DFT results

crystal & symmetry & functional & bulk modulus [GPa] \\
\hline
rhombohedral lutetium oxide fluoride (LuOF) & R-3m & PBEsol & 155 \\
trigonal Pb$_{2}$MgS$_{2}$Se & P-3m1 & PBEsol & 63 \\
B32 LiCd & - & PBEsol & 41 \\
Ag2BrCl & P4/mmm & PET-OMAD-S (machine-learned potential) & 52 \\